- La$_2$HfO$_5$ (Cmcm): GGA-PBE formation energy -3.25 eV/atom
- VW$_2$CP (Cmcm): r²SCAN formation energy -0.30 eV/atom
- UGeTe (P4/nmm): r²SCAN formation energy -0.71 eV/atom
- LiTi$_2$V$_2$O$_6$ (C2/m): r²SCAN formation energy -2.81 eV/atom